DFT results

Compound, Space group, Functional, Volume per atom [Å^3/atom]
cubic perovskite strontium nickelate, -, r²SCAN, 11
Nb2Mo3O14, Cm, r2SCAN+U, 14